Calculated properties

Calculations on a (111) slab of Au (film thickness 16.5 Å) with SevenNet-0 (machine-learned potential) yield a surface energy of 0.71 J/m². Measurements on Au (Fm-3m) find a mean surface energy of 1.41 J/m² (near melting point).